Simulation summary

## wurtzite AlN [P63mc], Mg on Al's site next to interstitial H, charge 0, atom: N with 3 Al at 1.84 to 1.85 Å and 1 Mg at 2.01 Å, 2.0 Å from the defect
r2SCAN results
Bader charge of N (ground state): -2.37 e
change in the Bader charge of N (from the perfect crystal): 0.03 e

## beta-silicon nitride [P63/m], substitutional Pb impurity at the Si site, charge -2, atom: N with 2 Si at 1.62 Å, 1.8 Å from the defect
r2SCAN results
Bader charge of N (ground state): -2.20 e
change in the Bader charge of N (from the perfect crystal): 0.11 e

## silanol-terminated SiO2 (α-cristobalite, (101) face) with 4.9 single ≡Si–OH sites per nm², N atom (in C6H18HfN3; bonded to 2 C and Hf; one of 3 alike) of the adsorbed product of the step O-H* + HfCp(NMe2)3 → O-Hf(NMe2)3* + CpH, adsorbed at an areal density of 0.61/nm²
r2SCAN on r2SCAN+rVV10 geometries results
remark: the product may have lower forms
Bader charge of N (ground state): -1.31 e
Bader charge of N (with the core hole, counting its charge): -1.20 e
adsorbate's gain of Bader electrons with the core hole (which overstates the charge transfer): 0.11
range of the initial-state N 1s shifts over the like atoms (highest less lowest): 0.36 eV